Calculated properties

atomic hydrogen adsorbed on the Ru(10-15) surface with 1.8 preadsorbed acetylacetonate ligands per nm², 1.69 nm² cell, acac: acetylacetonate by RPBE//rev-vdW-DF2 (remark: the same calculation in rev-vdW-DF2 missed its lab check on clean surfaces; the clean surface's cell may differ in width) => E_ads − E_ads(clean surface), positive if weaker 0.06 eV
Al2O3 on SiO2 (both amorphous), O atom (bonded to 3 Al at 1.75 to 1.88 Å; 5.2 Å into the amorphous Al2O3 from the interface) in a stack by DFT-HSE06 (remark: one small model of the interface) => oxygen partial atomic charge (IAO scheme, ground state) -0.88 e
an isolated pair of neutral Ca and Mo atoms, lowest electronic state found, the interaction energy over the bare nuclei's repulsion by scalar-relativistic r2SCAN (remark: not checked against measurements) => screening function at r = 0.25 Å 0.184, screening function at r = 0.3 Å 0.146, screening function at r = 0.35 Å 0.117, screening function at r = 0.4 Å 0.0928, screening function at r = 0.45 Å 0.0748, screening function at r = 0.5 Å 0.0613
InGaZnO4 (P2/m), Ag on Ga's site, Ga and Zn ordered in rows, charge -2 by DFT-r2SCAN => Bader charge of one O atom 2.2 Å from the defect center -1.25 e, mean Bader charge on 3 O atoms at 2.3 Å from the defect centre -1.27 e, Bader charge of one O atom 2.6 Å from the defect center -1.30 e, mean Bader charge on 2 Zn atoms at 3.1 Å from the defect centre 1.35 e, Bader charge of one Ga atom 3.2 Å from the defect center 1.93 e, mean Bader charge on 2 Zn atoms at 3.3 Å from the defect centre 1.32 e
amorphous indium gallium oxide with an atomic In:Ga ratio of 2:1, O atom (bonded to 2 In and 2 Ga at 2.00 to 2.17 Å), no defects, quench #2 by HSE06 on r2SCAN geometries (remark: such values missed their lab check; a learned potential made the glass) => ¹⁷O quadrupole coupling constant (C_Q) 2.63 MHz
wurtzite GaN doped with 33.3% Lu on the cation sites, (0001) film, 0% biaxial strain, one Ga32Lu16N48 SQS by HSE06 on r2SCAN+rVV10 geometries (remark: this method missed its lab check) => theoretical band gap Eg (counting any defect levels) 3.22 eV
aluminium nitride (AlN) (P6_3mc), ordered alloy with Sc substituting for 1 of 4 Al atoms, WZ structure, P3m1 Al3ScN4 cell, charge state q = 0, Sc substituted on whole (0001) planes, tension ∥ [0001], other σij = 0 by DFT-r2SCAN => lateral strain in the [2-1-10] direction at 15% elongation -2.0 %, lateral strain in the [2-1-10] direction at 16.5% elongation -2.0 %, lateral strain in the [2-1-10] direction at 17.5% elongation -2.0 %, lateral strain in the [2-1-10] direction at 18.8% elongation -1.9 %, lateral strain in the [2-1-10] direction at 20% elongation -1.6 %
(101) surface of α-cristobalite SiO2 with a single-silanol density of 4.9 nm⁻², Si atom (in C2H8NOSi; bonded to H, O and N, and to O of the surface) of the adsorbed product of the step O-SiH(NMe2)2* + H2O → O-SiH(NMe2)(OH)* + HNMe2 (earlier: SiH(NMe2)3 binds at O-H and loses NMe2 as HNMe2), coverage 0.61 × 10¹⁴ cm⁻² by r2SCAN on r2SCAN+rVV10 geometries (remark: the product may have lower forms) => Si Bader charge (ground state) 3.04 e, atoms-in-molecules (AIM) charge on Si with the core vacancy present and its charge counted 2.96 e, Bader electrons gained by the adsorbate upon core-hole creation (overestimates the charge transfer) 0.22